Calculated properties

Formula & System & Functional & Remark & Bader charge of Mo (ground state) [e] & Bader charge of Mo (with the core hole, counting its charge) [e] \\
\hline
Mo(110) with one threefold-site O atom per two top-layer Mo atoms (2×1 periodicity) & surface Mo atom (bonded to O and 10 Mo, and to Cl of the adsorbate; 1.1 Å below the adsorbate-free surface's top heavy atom; one of 2 alike) beside intact adsorbed MoCl5, coverage 0.89 per nm² & r2SCAN on r2SCAN+rVV10 geometries & partly dissociated, with a bond stretched by over 18%; at best metastable, as a reacted form is lower & 0.48 & 0.04 \\